Compound & Symmetry & Functional & Result \\
\hline
Rb3Ca2Br7 & I4/mmm & r2SCAN+rVV10 shifted to the HSE06 gap & refractive index in the long-wavelength limit 1.68; high-frequency dielectric constant 2.81; index of refraction at 589 nm 1.71; birefringence Δn at long wavelengths 0.004; birefringence at 589 nm 0.004; Abbe coefficient 35 \\
downeyite (SeO2) & - & r2SCAN+rVV10 & Se 4p PDOS per atom integrated over occupied states 2.1; VBM-referenced center of mass of the occupied Se 4p partial DOS -4.92 eV; O 2p PDOS per atom integrated over occupied states 4.7; VBM-referenced center of mass of the occupied O 2p partial DOS -2.70 eV \\
Li4CoPtO6 & C2 & r2SCAN+U & J_s 0.11 T \\
ZnGa8Al2 & C2/m & DFT-r2SCAN & hyperbolic bandwidth 0.00 eV; mean imaginary dielectric constant ε₂ due to interband transitions at wavelengths of 800 to 2500 nm 118 \\
Ba2ScAlS5 & Cmc2_1 & r2SCAN+rVV10 & electron effective mass m* 0.61 m_0 \\
HfCoPd2 & P4/mmm & DFT-r2SCAN & DOS at E_F 0.32 per eV per atom \\
Cs4Re6(CN)4S9 & P-1 & r2SCAN+rVV10 & volume 24.5 Å3/atom \\
RbCeMgTe3 & Cmcm & r2SCAN+rVV10 shifted to the HSE06 gap & index of refraction for a-polarized light (589 nm) 2.38; index of refraction for b-polarized light (589 nm) 2.25; refractive index n in the crystallographic c direction at λ = 589 nm 2.34 \\
U2Am3O10 & C2/m & r2SCAN+U & U 6d partial density of states at the Fermi level per eV per U atom 0.019; U 5f partial density of states at the Fermi level per eV per U atom 0.48; Am 6d partial density of states at the Fermi level per eV per Am atom 0.014; Am 5f partial density of states at the Fermi level per eV per Am atom 1.46; O 2p partial density of states at the Fermi level per eV per O atom 0.11 \\
YCuGa & Pnma & DFT-r2SCAN & NN Cu–Ga separation 2.50 Å; NN Y–Cu separation 2.98 Å \\
La3Ni4 & Cmcm & DFT-r2SCAN & ρ × λ (worst axis) 32.0 ×10⁻¹⁶ Ω m² \\
PdAu6Zn5 & Cmmm & DFT-r2SCAN & interband part of Im ε(ω) at a photon energy of 3 eV 8.8; interband part of Im ε(ω) at a photon energy of 5 eV 4.9 \\
CuGa12Al6 & R-3 & DFT-r2SCAN & Al quadrupolar coupling constant C_Q (absolute value) 3.84 MHz; max. NQR freq. (Al) 1.07 MHz \\
ZrTeSe4 & P2/m & r2SCAN+rVV10 shifted to the HSE06 gap & refractive index in the long-wavelength limit 3.89; high-frequency dielectric constant 15.1; index of refraction at 589 nm 4.61; birefringence Δn at long wavelengths 1.132; birefringence at 589 nm 1.981; photon energy hν at the 1 per micron onset of direct absorption 1.27 eV \\
Co2Mn3O8 & Pmn2_1 & r2SCAN+U & hole mass along the a-axis 7.0 m_0; m*_h,b 8.2 m_0; m_h* along c 17 m_0 \\
CaB3O5(OH) & Pna2_1 & DFT-r2SCAN & volume 9.3 Å3/atom \\
ZrMo3 & P4/mmm & DFT-r2SCAN & EFG V_zz (Zr) 0.49 ×10²¹ V/m²; asymmetry parameter η of the Zr EFG tensor 0.00; Zr quadrupolar coupling constant C_Q (absolute value) 2.07 MHz; max. NQR freq. (Zr) 0.620 MHz \\
CaIrF6 & Fm-3m & r2SCAN shifted to the HSE06 gap & refractive index in the long-wavelength limit 1.48; high-frequency dielectric constant 2.18; index of refraction at 589 nm 1.50; photon energy hν at the 1 per micron onset of direct absorption 5.54 eV; calculated absorption onset relative to the band gap 3.55 eV; photon energy hν at the 10 per micron onset of direct absorption 6.02 eV \\
anti-ReO3-type Na3N & - & r2SCAN+rVV10 & elastic modulus c11 61.4 GPa; elastic modulus c12 5.4 GPa; elastic modulus c44 7.1 GPa \\
EuBiO2F & P21/m & r2SCAN+U & average spin moment per Eu atom including induced moments 6.82 μ_B \\
La8Sn5As & I-4 & DFT-r2SCAN & DOS at E_F 0.84 per eV per atom \\
Sr3Sm2PuN6 & C2/m & DFT-r2SCAN & hole effective mass m_h* at 11° from the (100) normal 1.1 m_0; m*_h,b 1.5 m_0; m_h at 11° to [001] 1.9 m_0 \\
Rb4SnGeSe6 & P1 & r2SCAN+rVV10 & volume 34.6 Å3/atom \\
Ta2V3Si & R-3m & DFT-r2SCAN & E_f -0.37 eV/atom \\
BiPdIrO6 & P4_2nm & DFT-r2SCAN & E_f -0.78 eV/atom \\
Sr6Cu2Sn7 & C2/m & DFT-r2SCAN & rigidity modulus 26.9 GPa; Young's modulus 66.5 GPa; Poisson's coefficient ν 0.23; crystal density 5.47 g/cc; bulk modulus (K) 41.5 GPa; universal elastic anisotropy index 0.28 \\
SrLu2O4 & Pnma & DFT-r2SCAN & bulk modulus B 136 GPa \\
thortveitite-type Cd2V2O7 & - & DFT-r2SCAN & electron effective mass at 31° from the a axis 1.2 m_0; conduction-band effective mass at 31° from the normal to the (001) plane 1.9 m_0; b-axis electron effective mass 3.0 m_0 \\
Nb14MoPd & P4/mmm & DFT-r2SCAN & interband part of Im ε(ω) at a photon energy of 0.5 eV 74; interband part of Im ε(ω) at a photon energy of 0.75 eV 57; interband part of Im ε(ω) at a photon energy of 1 eV 47; interband part of Im ε(ω) at a photon energy of 1.25 eV 43; interband part of Im ε(ω) at a photon energy of 1.5 eV 36; interband part of Im ε(ω) at a photon energy of 2 eV 27 \\
Rb2SbCl3F2 & P-1 & r2SCAN+rVV10 & elastic modulus c45 -0.5 GPa; elastic modulus c46 -2.3 GPa; elastic modulus c56 0.5 GPa \\
In2TeS4 & I4/m & r2SCAN+rVV10 shifted to the HSE06 gap & ordinary refractive index at 589 nm 3.20; refractive index n in the crystallographic c direction at λ = 589 nm 2.58 \\
Pa2TeCl8 & C2/m & r2SCAN+rVV10 & volume 34.5 Å3/atom \\